First-principles data

gaseous Nb(NtBu)Cl2⁻, triplet, anion of: (tert-butylimido)dichloroniobium by ωB97X-D3(BJ) (remark: a ground state's spin is unsure) -> Nb-N distance 1.774 Å, Nb-Cl distance (center to ligand) 2.431 Å, Cl-Nb-Cl angle 120 degrees, Cl-Nb-N angle 120 degrees
NbCl$_{5}$ + N$_{2}$H$_{4}$ → Nb(NH$_{2}$NH)Cl$_{4}$ + HCl (gas-phase protonolysis) by ωB97X-D3(BJ) -> Nb-N distance (new bond in the first product) 1.93 Å, Nb-N Mayer bond order (new bond in the first product) 1.50, Hirshfeld charge on the Nb in the first product 0.73 e, H-Cl distance (new bond in the second product) 1.28 Å, H-Cl Mayer bond order (new bond in the second product) 0.99
reaction NbF$_{5}$(g) + SiH$_{3}$N(CH$_{3}$)$_{2}$(g) → Nb(N(CH$_{3}$)$_{2}$)F$_{4}$(g) + SiH$_{3}$F(g) (ligand exchange) by ωB97X-D3(BJ) -> Nb-N distance (new bond in the first product) 1.90 Å, Nb-N Mayer bond order (new bond in the first product) 1.15, Hirshfeld charge on the Nb in the first product 1.03 e, Si-F distance (new bond in the second product) 1.61 Å, Si-F Mayer bond order (new bond in the second product) 1.06, Hirshfeld charge on the Si in the second product 0.43 e
gaseous Nb(NH2)⁻, quartet, anion of: amidoniobium by ωB97X-D3(BJ) -> Nb-N distance 2.008 Å